Crystal; Space group; Case; Theory; Remark; Result
diamond cubic silicon; -; substitutional nickel (Ni_{Si}), charge +1, spin 1/2, about C3v symmetry, nucleus: Ni with 4 Si at 2.28 to 2.29 Å, part of the defect and with the most spin; hybrid DFT (HSE06); sensitive to the k-mesh; "N↑ − N↓ in the atom's Voronoi cell 0.338 electrons; net s-electron spin within the atom's projector augmented-wave sphere 0.001 electrons; site-projected net spin of p character (PAW sphere) 0.041 electrons; Nd↑ − Nd↓ in the atom's PAW sphere 0.193 electrons"
3C-silicon carbide; -; hydrogen-vacancy pair (Hᵢ–V_{C}), 3C polytype, charge 0, spin 1/2, about C2v symmetry, nucleus: Si with 4 C at 1.87 to 1.89 Å, 3.0 Å from the atom with the most spin, mean of 4 alike; hybrid DFT (HSE06); -; "N↑ − N↓ in the atom's Voronoi cell 0.009 electrons; net s-electron spin within the atom's projector augmented-wave sphere 0.002 electrons; site-projected net spin of p character (PAW sphere) 0.003 electrons; Nd↑ − Nd↓ in the atom's PAW sphere 0.002 electrons"
β-Si3N4; P63/m; Ti on Si's site next to a vacancy of N, charge -3, spin 1, on the N site with 3 Si at a mean 1.74 Å, about Cs symmetry, nucleus: Si with 4 N at 1.66 to 1.76 Å, 3.3 Å from the atom with the most spin; hybrid DFT (HSE06); the ground state is unsure; "N↑ − N↓ in the atom's Voronoi cell 0.005 electrons; net s-electron spin within the atom's projector augmented-wave sphere 0.003 electrons; site-projected net spin of p character (PAW sphere) 0.003 electrons"
HfZrO4; Pc; La on Zr's site, polar orthorhombic phase, Hf and Zr in alternate (001) planes, charge +1, spin 1, about C1 symmetry, nucleus: La with 8 O at 2.29 to 3.00 Å, part of the defect, 4.72 Å from the atom with the most spin; DD-PBE0 on HSE06 geometries; "a lower, rearranged state exists; the defect's images may have set the spin's place"; N↑ − N↓ in the atom's Voronoi cell 0.042 electrons
sinoite (disilicon dinitride oxide); -; nitrogen-site vacancy (V_{N}), charge +2, spin 1/2, about C1 symmetry, nucleus: Si with 1 O at 1.62 Å and 3 N at 1.71 to 1.75 Å, 2.91 Å from the atom with the most spin; PBEsol on HSE06 geometries; this charge is never the stable one; N↑ − N↓ in the atom's Voronoi cell 0.006 electrons
monoclinic hafnia; -; vacancy-titanium pair (V_{O}–Ti_{Hf}), charge 0, spin 1, on the O site with 3 Hf at a mean 2.08 Å, about C1 symmetry, nucleus: Hf with 6 O at 2.03 to 2.16 Å, 4.08 Å from the atom with the most spin; r²SCAN on HSE06 geometries; -; N↑ − N↓ in the atom's Voronoi cell 0.141 electrons
low quartz (silicon dioxide); -; germanium-boron pair (Ge_{Si}–B_{Si}), charge 0, spin 1/2, about C1 symmetry, nucleus: Si with 4 O at 1.61 to 1.62 Å, 3.33 Å from the atom with the most spin; hybrid DFT (HSE06); -; N↑ − N↓ in the atom's Voronoi cell 0.000 electrons
baddeleyite (zirconium dioxide); -; oxygen-site vacancy (V_{O}), charge -1, spin 1/2, on the O site with 4 Zr at a mean 2.21 Å, about C1 symmetry, nucleus: Zr with 6 O at 2.07 to 2.26 Å, 3.43 Å from the atom with the most spin; hybrid DFT (HSE06); -; "N↑ − N↓ in the atom's Voronoi cell 0.080 electrons; net s-electron spin within the atom's projector augmented-wave sphere 0.008 electrons; site-projected net spin of p character (PAW sphere) 0.002 electrons; Nd↑ − Nd↓ in the atom's PAW sphere 0.039 electrons"